Computed values

gaseous Si(NSi2H6), name: (disilylamido)silicon by ωB97X-D3(BJ) → E_ZPE 1.570 eV
a-In–Ga–Zn–O with cation ratio In:Ga:Zn = 2:1:2, Ga atom (bonded to 5 O at 1.82 to 2.25 Å), defect-free, melt-quenched sample 2 by LAK on r2SCAN geometries (remark: such values missed their lab check; a learned potential made the glass) → C_Q(⁷¹Ga) -16.5 MHz
amorphous In-Ga mixed oxide with a molar In-to-Ga ratio of 1:1, O atom (bonded to 2 In and 1 Ga; 3.10 Å from the defect) at interstitial H (charge -1; as H on metal; nearest metals Ga at 1.6 Å, In at 1.9 Å, Ga at 2.7 Å, In at 2.9 Å and Ga at 3.0 Å) by r2SCAN (remark: such values missed their lab check; a learned potential made the glass; usually not the lowest form at this charge) → oxygen-17 quadrupolar coupling C_Q 4.94 MHz, asymmetry parameter η of the electric field gradient tensor 0.83
TaN(001)/a-HfO2/TaN(001) stack with 4.8 extra O atoms per nm², O atom (bonded to 3 Hf at 2.09 to 2.15 Å; 4.3 Å into the amorphous HfO2 from the electrode's outer plane) in a stack by LAK ΔSCF on r2SCAN geometries (remark: atoms' shifts narrowly missed their lab check; one small model of the interface; the stack has a lower, rebuilt form; the oxide's binding energies are probably too high) → binding energy of the oxygen 1s core level from the Fermi energy, calibrated using one experimental line 530.80 eV